{"formula": "IrO2", "sg": "#136", "case": "bound I–vacancy pair, with the vacancy on the Ir site,, I coordinated by 6 O", "xc": "PBEsol on rescaled r2SCAN geometries", "remark": "not checked against measurements; the small cell strains the interstitial, raising its energy", "binding energy of interstitial iodine to the vacancy excluding ZPE (positive for attraction) [eV]": 8.05, "vacancy trap binding energy for the iodine interstitial (attraction positive, r2SCAN ZPVE included) [eV]": 8.06}